PBE0-D3(BJ)//ωB97X-D3(BJ) gives Cl atom loss from gaseous GeClBr₃ to form GeBr₃ (remark: not checked against measurements) a bond dissociation energy D_0 of 3.57 eV.